Computed values

1. Ta3Mo (Fm-3m), neutral Mo vacancy, 32-atom cell, Ta-rich: SevenNet-0 (machine-learned potential) ΔEf 2.90 eV
2. monoclinic HfSn3S7Se (Cm, #8), neutral selenium antisite on the sulfur site (SeS) (site 2 of 7), relative to the pure elements, supercell of 24 atoms: rVV10 ΔEf 0.37 eV
3. GeSi3C3Sn (C2), neutral Si-on-Sn antisite, 32-atom cell, from the pure elements: GGA-PBEsol ΔEf -0.97 eV
4. monoclinic KBPO4F (Cc, #9), neutral phosphorus-site vacancy (VP), relative to the pure elements, supercell of 48 atoms: SevenNet-0 (machine-learned potential) ΔEf 11.14 eV
5. tetragonal IrNi8 (I4/mmm, #139), neutral hydrogen interstitial defect (H_i), 27-atom supercell, Ni-rich conditions: r²SCAN ΔEf 0.32 eV
6. monoclinic La2NiGeO6 (C2/m, #12), neutral nickel antisite on the lanthanum site (NiLa), relative to the pure elements, supercell of 30 atoms: r²SCAN (remark: not the ground state) ΔEf 8.39 eV
7. rhombohedral zirconium monophosphide (R3m, #160), neutral phosphorus-site vacancy (VP) (site 2 of 2), 28-atom supercell, P-rich conditions: r²SCAN ΔEf 3.91 eV
8. hexagonal AgGa3Al (P63mc, #186), neutral gallium-site vacancy (VGa) (next to 3 Ag and 9 Ga), relative to the pure elements, supercell of 40 atoms: HSE (remark: doubtful: it includes the strain energy of another functional's geometry) ΔEf 0.36 eV
9. tetragonal Cs2Sr2AsSb (P4mm, #99), neutral interstitial strontium (Sr_i), relative to the pure elements, supercell of 24 atoms: mBEEF (remark: doubtful: it includes the strain energy of another functional's geometry) ΔEf 2.07 eV
10. tetragonal WMoGeSi3 (P4/mmm, #123), neutral germanium antisite on the molybdenum site (GeMo), relative to the pure elements, supercell of 48 atoms: r²SCAN ΔEf 5.90 eV
11. tetragonal Ca2PdH4 (I4/mmm, #139), neutral copper interstitial defect (Cu_i), relative to the pure elements, supercell of 35 atoms: LDA (remark: doubtful: it includes the strain energy of another functional's geometry) ΔEf 0.71 eV
12. tetragonal VRuCoGa (P4mm, #99), neutral ruthenium-site vacancy (v_Ru), relative to the pure elements, supercell of 32 atoms: GGA-PBEsol ΔEf 1.66 eV